Simulation summary

According to r²SCAN+rVV10, the etch step *TiF + HF(g) → *TiF-F + H (on 1 O) (HF splitting its H-F bond; once the site has reacted with 1 HF) on bare rutile TiO2(110) (1.15 nm² cell) (remark: sensitive to the slab's thickness) has a q_Bader(Ti, reacting atom) at the TS of 2.39 e, a q_Bader(O, reacting atom) at the TS of -1.11 e, a q_Bader(F, reacting atom) at the TS of -0.77 e and a q_Bader(H, reacting atom) at the TS of 0.73 e.